First-principles data

Compound; Space group; Case; Theory; Result
PtSnO₄; P2/m; -; WC; formation energy -1.10 eV per atom
Pd₇Ti; P6̄m2; -; MS-B86bl; density of states within about 0.2 eV of the Fermi energy 1.133 states/eV per atom
Hf₃SiO; Cmcm; -; GGA-PBEsol; density of states within about 0.2 eV of the Fermi energy 0.307 states/eV per atom
XeCl4; I4/m; at 4 GPa; r2SCAN+D3(BJ); "mass per unit volume 3.338 g/cm3; average distance from each atom to its closest neighbor 2.291 angstrom; mean distance between the Cl site and its first-shell neighbors 1.984 angstrom"
LiN3; R-3m; -; GGA-PBEsol; static dielectric constant κ 8.8
As₈Te₃; R3̄m; -4.5% isotropic strain within the (0001) plane; BEEF-vdW; density of states within about 0.4 eV of the Fermi energy 0.289 states/eV per atom
Sc₂AgLiSe₄; I4̄; -; MACE-MPA-0 (machine-learned potential); V/N 27.8 Å3/atom
CoPd; R-3m; at 9 GPa; MEAM (force field); V/N 12.8 Å3/atom